formula & symmetry & expt. & theory & remark & ΔH_f [eV/atom] \\
\hline
RuZr3Ni2Si3 & P3m1 & - & PBEsol & doubtful: it includes the strain energy of another functional's geometry & -0.52 \\
ordered AgGa1.5Al1.5 & P-4m2 & - & PET-MAD-S 1.6 (machine-learned potential) & - & 0.06 \\
wurtzite CdSe & P63mc & formation enthalpy = -139 kJ/mol (α, 298.15 K, from vapour pressure at 813-1013 K, Knudsen effusion) & PBE & - & -0.63 \\
Ba2TaTiO6 & Fm-3m & - & PBEsol & - & -3.15 \\